Calculated properties

Crystal & Space group & Case & Theory & Remark & Specific surface energy [J m-2] \\
\hline
GdAl$_2$ (110) surface & Fd$\bar{3}$m & - & r²SCAN & - & 1.39 \\
PdTi$_8$As$_4$Te$_8$ (0001) surface & P3m1 & - & r²SCAN & - & 0.18 \\
KB5C & P4mm & (111) surface & r²SCAN & may be polar & 1.88 \\
Ru$_5$Si$_4$ (010) surface & Pnma & - & r²SCAN & - & 2.12 \\
BiAsO$_3$ (013) surface & P$\bar{1}$ & - & r²SCAN & - & 0.30 \\
Zr$_2$Co$_3$Al (11$\bar{2}$3) surface & P6$_3$/mmc & - & r²SCAN & - & 2.21 \\
ZrTi$_8$O$_6$ (001) surface & P2/m & - & r²SCAN & - & 1.55 \\
V2Mo2O11 & Pmmn & (001) surface & r²SCAN & - & 0.18 \\